First-principles data

With r2SCAN, we obtain for AlF₆InLi₂ (Imm2, #44) a shortest Al–F bond length of 1.81 angstrom, a shortest Li–F bond length of 1.82 angstrom and a shortest In–F bond length of 2.73 angstrom. With r2SCAN+U, we obtain for Cl₅Pu₂Rb (I4/mcm, #140) a shortest Pu–Cl bond length of 2.89 angstrom and a shortest Rb–Cl bond length of 3.50 angstrom. With r2SCAN+U, we obtain for F₆NpZn (Fm3̄m, #225) a shortest Zn–F bond length of 2.01 angstrom and a shortest Np–F bond length of 2.17 angstrom. Calculations on BiO₆Ra₂Sm (Fm3̄m, #225) with r2SCAN yield a shortest Bi–O bond length of 2.10 angstrom, a shortest Sm–O bond length of 2.29 angstrom and a shortest Ra–O bond length of 3.11 angstrom. Calculations on CoMo₅V₆ (Immm, #71) with r2SCAN yield a shortest V–Mo bond length of 2.58 angstrom and a shortest V–Co bond length of 2.62 angstrom. Calculations on DyS₆Sc₂Tl₃ (C2/m, #12) with r2SCAN yield a shortest Sc–S bond length of 2.61 angstrom, a shortest Dy–S bond length of 2.72 angstrom and a shortest Tl–S bond length of 3.16 angstrom. Calculations on Ag4GeSb3Te8 (R-3m) with r2SCAN+rVV10 yield a shortest Ag–Te bond length of 2.95 angstrom, a shortest Ge–Te bond length of 3.00 angstrom and a shortest Sb–Te bond length of 3.06 angstrom. Calculations on CsMgRhF6 (Imma) with r2SCAN yield a shortest Mg–F bond length of 1.93 angstrom, a shortest Rh–F bond length of 1.97 angstrom and a shortest Cs–F bond length of 3.12 angstrom. Calculations on Ce₂Se₆Tl₃Zr (C2/m, #12) with r2SCAN+rVV10 yield a shortest Zr–Se bond length of 2.76 angstrom, a shortest Ce–Se bond length of 2.97 angstrom and a shortest Tl–Se bond length of 3.24 angstrom. With r2SCAN, we obtain for GeHf₄P₇ (Pm, #6) a minimum P–P interatomic distance of 2.37 angstrom, a shortest Ge–P bond length of 2.43 angstrom and a shortest Hf–P bond length of 2.65 angstrom. Calculations on Co₃FeSb₁₂ (R3̄, #148) with r2SCAN yield a shortest Co–Sb bond length of 2.53 angstrom and a shortest Fe–Sb bond length of 2.56 angstrom. Calculations on NiCl2·2H2O (C2/m) with r2SCAN+U+rVV10 yield a shortest O–H bond length of 0.97 angstrom, a shortest Ni–O bond length of 2.02 angstrom and a shortest H–Cl bond length of 2.22 angstrom. With r2SCAN, we obtain for FeGdMnSi₂ (I4̄m2, #119) a shortest Fe–Si bond length of 2.41 angstrom, a shortest Mn–Si bond length of 2.41 angstrom and a shortest Gd–Si bond length of 3.04 angstrom. Calculations on CuVZn (Cmme, #67) with r2SCAN yield a minimum Cu–Cu interatomic distance of 2.53 angstrom, a minimum V–V interatomic distance of 2.53 angstrom and a minimum Zn–Zn interatomic distance of 2.53 angstrom. Calculations on RbEuAsS3 (P21/c) with r2SCAN+rVV10 yield a shortest As–S bond length of 2.24 angstrom, a shortest Eu–S bond length of 2.92 angstrom and a shortest Rb–S bond length of 3.30 angstrom. Calculations on C₁₆H₁₃BrN₂O₃ (Cc, #9) with r2SCAN+rVV10 yield a shortest C–Br bond length of 1.90 angstrom. With r2SCAN, we obtain for Ca6AuIn2 (P42/mnm) a shortest Ca–Au bond length of 3.07 angstrom and a shortest Ca–In bond length of 3.29 angstrom. With r2SCAN, we obtain for Y8RhGa3 (P63mc) a shortest Y–Rh bond length of 2.75 angstrom and a shortest Y–Ga bond length of 2.94 angstrom. Calculations on B₆Fe₂₀Zr₃ (Fm3̄m, #225) with r2SCAN yield a shortest Fe–B bond length of 2.16 angstrom and a shortest Zr–Fe bond length of 2.60 angstrom. With r2SCAN, we obtain for CsIO₆Ru (P312, #149) a shortest I–O bond length of 1.92 angstrom, a shortest Ru–O bond length of 1.99 angstrom and a shortest Cs–O bond length of 3.07 angstrom. With r2SCAN, we obtain for AgCeGe (P6₃mc, #186) a shortest Ag–Ge bond length of 2.66 angstrom and a shortest Ce–Ge bond length of 3.10 angstrom. Calculations on C₁₂H₁₆O₅ (P1̄, #2) with r2SCAN+rVV10 yield a shortest H–O bond length of 0.98 angstrom, a shortest C–H bond length of 1.08 angstrom, a minimum C–C interatomic distance of 1.39 angstrom and a shortest C–O bond length of 1.42 angstrom. With r2SCAN, we obtain for As₂CrO₂Y₂Zn (P4̄m2, #115) a shortest Y–O bond length of 2.25 angstrom, a shortest Cr–As bond length of 2.54 angstrom and a shortest Zn–As bond length of 2.54 angstrom. Calculations on CoHo₈In₃ (P6₃mc, #186) with r2SCAN yield a shortest Ho–Co bond length of 2.69 angstrom and a shortest Ho–In bond length of 3.05 angstrom. With r2SCAN, we obtain for Ca₂La₇ (P3̄1m, #162) a minimum La–La interatomic distance of 3.73 angstrom, a minimum Ca–Ca interatomic distance of 3.84 angstrom and a shortest Ca–La bond length of 3.84 angstrom. Calculations on Au₂BiPSr₂ (P6̄m2, #187) with r2SCAN+rVV10 yield a shortest Au–Bi bond length of 2.67 angstrom, a shortest Au–P bond length of 2.67 angstrom and a shortest Sr–Au bond length of 3.33 angstrom. Calculations on Br₆InNaSr₂ (R3, #146) with r2SCAN+rVV10 yield a shortest Na–Br bond length of 2.96 angstrom, a shortest Sr–Br bond length of 3.00 angstrom and a shortest In–Br bond length of 3.18 angstrom. With r2SCAN, we obtain for Ba8Au2Ga (Cm) a shortest Ba–Au bond length of 3.24 angstrom and a shortest Ba–Ga bond length of 3.38 angstrom. Calculations on CrMoRh₆ (P4/mmm, #123) with r2SCAN yield a minimum Rh–Rh interatomic distance of 2.68 angstrom, a shortest Cr–Rh bond length of 2.69 angstrom and a shortest Mo–Rh bond length of 2.69 angstrom. With r2SCAN+rVV10, we obtain for HfK₃S₃ (C2/m, #12) a shortest Hf–S bond length of 2.38 angstrom and a shortest K–S bond length of 2.99 angstrom. With r2SCAN, we obtain for Pd3Pt3In2 (Pmmm) a shortest Pd–In bond length of 2.82 angstrom, a shortest Pd–Pt bond length of 2.82 angstrom and a minimum Pt–Pt interatomic distance of 2.82 angstrom. With r2SCAN, we obtain for Ba₂Zn₁₇ (R3̄m, #166) a minimum Zn–Zn interatomic distance of 2.59 angstrom and a shortest Ba–Zn bond length of 3.30 angstrom.